formula; space group; theory; cohesive energy (E_coh) [eV atom⁻¹]
rhombohedral BrCa2LiO2; R-3m, no. 166; AFQMC; 4.616
RbHS; P21/m; AFQMC; 2.991
trigonal RbSTl; P3m1, no. 156; AFQMC; 2.868
SrMg2H6; P-31m; AFQMC; 2.494
K2MgGeO4; I-4; AFQMC; 4.548
orthorhombic Al3As4B; Amm2, no. 38; AFQMC; 3.910
monoclinic As2Br2SSe; Pm, no. 6; AFQMC; 2.676
monoclinic Al2As2InSb; Cm, no. 8; AFQMC; 3.510